Computed values

Q: What does LAK ΔSCF on r²SCAN geometries give for an O atom (neighbours Zn at 1.93 Å (which has 4 O), Zn at 1.95 Å (4 O), Zn at 1.98 Å (3 O), Zn at 2.17 Å (5 O); 3.12 Å from the defect) at interstitial H (charge -1; as H on metal; nearest metals Zn at 1.6 Å, In at 2.2 Å, Zn at 2.6 Å, Ga at 2.7 Å and Ga at 3.1 Å) in amorphous In-Ga-Zn oxide (In:Ga:Zn = 1:3:6) (remark: not checked against measurements; a learned potential made the glass; usually not the lowest form at this charge; includes a lasting rearrangement of the glass; without the cell's charged background, about 0.2 eV higher per unit of positive charge)?
A: The core-level O 1s binding-energy shift (relative to its element's mean in the defect-free film) is -0.16 eV.

Task: estimate the RPBE at r²SCAN's lattice result for a P-for-Al substitution in AlN (q = +2, C3v).
Answer: mean distance from P to 4 N neighbours (for the defect's P) 1.700 Å

Task: estimate the r²SCAN on HSE06 geometries result for a pair made of an In-for-Ga substitution and a Ga vacancy in GaN (charge 0, spin 3/2, about Cs symmetry, nucleus: Ga with 4 N at 1.92 to 1.95 Å, 3.88 Å from the atom with the most spin, mean of 2 alike) (remark: the isotropic part lacks core polarization; in a test radical the isotropic part was over 25% off the all-electron value).
Answer: isotropic ⁶⁹Ga hyperfine coupling a -34.3 MHz and axial ⁶⁹Ga hyperfine coupling b (A∥ = a + 2b) -0.26 MHz

Task: estimate the RPBE on r²SCAN geometries result for the recoil ejection of Hf from the surface of reconstructed, initially unterminated m-HfO2(001) with S substituting for O (8.5 per nm²) (outward normal kick, Hf site with 2 Hf-O and 4 Hf-S bonds to the surface, 1.38 Å down from the uppermost atom, 1.06 nm² surface cell at 0 K) (remark: not checked against measurements).
Answer: frozen-atom removal energy (to take neutral Hf far away with every atom frozen) 16.14 eV

Task: estimate the TASK result for interstitial B near the a-Al2O3/a-InGaZn4O7 interface (1.2 Å inside a-InGaZn4O7 from interface 1, O coordination number 3 (q = +3) and 3 (q = +1)) (remark: one site in one model; one charge is only metastable; the glass itself may hold the carrier; includes a wider rearrangement of the stack; not converged with the cell's size; its depth differs with its charge; the same calculation in HSE06 missed its lab check).
Answer: transition level above valence band of amorphous InGaZn4O7 (+3/+1) 2.49 eV

Task: estimate the HSE06 on r²SCAN geometries result for a Zn atom (bonded to 4 O at 1.93 to 2.03 Å) in indium zinc oxide (amorphous, 1 In per 2 Zn) (defect-free quenched configuration #6) (remark: such values missed their lab check; a learned potential made the glass).
Answer: quadrupole coupling C_Q of ⁶⁷Zn 17.8 MHz

Task: estimate the DFT-PBEsol result for the band of the bend of OH bonded to Si (mixed with the Si-O stretch of OH bonded to Si; motion of the slab's own bonds; 6 modes per cell) at the reacting site after the step O-SiMe3* + WF6 → O-WF5* + SiMe3F (earlier: SiMe3(NMe2) binds at O-H and loses NMe2 as HNMe2) on α-cristobalite SiO2(101) with 4.9 single silanols per nm² (1.6 nm² cell) (remark: not checked against measurements; the product may have lower forms; rough, from few k-points).
Answer: infrared intensity (per cell, summed over both in-plane directions) 850 km/mol

Task: estimate the B2GP-PLYP-D3(BJ)//ωB97X-D3(BJ) result for the gas-phase dissociative electron attachment e⁻ + TiEt4 → TiEt3⁻ (rearranged) + C2H5 (remark: not checked against measurements; a ground state's spin is unsure).
Answer: thermochemical threshold energy at 0 K 2.33 eV